- substitutional Al at the Rh site of the Σ5 (310)[001] symmetric tilt grain boundary in CsCl-type RhAl, distance to GB plane 1.3 Å, Rh substituted, Γ = 1/0.84 nm⁻² (antisite atoms): r2SCAN meta-GGA (remark: not checked against measurements) E_seg relative to a substitutional site in bulk RhAl (negative if bound) -2.02 eV